Computed values

Formula  Symmetry  Case  Theory  Result
YRu4Si6  No. 121  -1.5% [110] uniaxial strain  TM  mean density of states in a window of roughly ±0.4 eV centred on EF 0.366 states/eV per atom
Zr3AlN  No. 63  -  HSEsol  mean density of states in a window of roughly ±0.2 eV centred on EF 0.398 states/eV per atom